Computed values

Formula, Symmetry, Case, Method, Result
VPd2, "Cmcm, No. 63", "u: 4.2, double counting: fixed, bands: pbesol, kelvin: 600", PBEsol+DMFT at 600 K with U = 4.2 eV and a fixed double counting, magnetic-ion contribution to the states at the poorer edge of the DMFT gap (0 if there is no gap or a wide band sets it) 0.00 %
Mn3NiSi, P213, (110) surface, r²SCAN, work function φ 4.25 eV